Simulation summary

GGA-PBE predicts that a neutral vacant palladium site (Va(Pd)) in cubic Laves phase SrPd2 (Fd-3m, no. 227) (24-site supercell) has a DOS near EF (about ±0.4 eV) of 0.442 states/eV per atom. GGA-PBE predicts that substitutional tantalum on the titanium site (Ta(Ti)) (site 3 of 3) in Ti3NiSi4 (Pmc2_1, no. 26) (8.33% Ta doping) has a DOS near EF (about ±0.4 eV) of 0.549 states/eV per atom. vdW-DF-cx gives Ir4SiGe3 (R3, no. 146) (remark: doubtful: the average over energy may be far from the value at the Fermi level itself, and can even change the other way) a DOS near EF (about ±0.4 eV) of 0.206 states/eV per atom. r2SCAN+rVV10 predicts that Fe substituting for Ru (next to 8 Al and 2 Co) in Ru2CoCuAl8 (P4/mmm) (1 in 8) has a DOS near EF (about ±0.4 eV) of 0.340 states/eV per atom. PBE+SOC predicts that substitutional arsenic on the selenium site (As(Se)) (site 2 of 3) in TaMoSSe3 (P3m1, no. 156) (biaxial ε∥ = +1% on (0001), 16.7% As) has a DOS near EF (about ±0.4 eV) of 0.464 states/eV per atom. TPSS gives Co2PtNi (Pmmm, no. 47) a DOS near EF (about ±0.4 eV) of 1.053 states/eV per atom, a spin polarization P close to the Fermi level of -65.15 % and a largest single-site spin moment (m_max) of 1.766 Bohr magnetons. GGA-PBE predicts that AgPb3 (Fm-3m) has a DOS near EF (about ±0.4 eV) of 0.602 states/eV per atom and a highest phonon frequency at q = 0 for the cell used in the calculation of 65.74 cm⁻¹. GGA-PBEsol predicts that B substituting for N (site 3 of 3) in Ti5ZrN6 (P-3m1) (16.7% B) has a DOS near EF (about ±0.4 eV) of 0.429 states/eV per atom.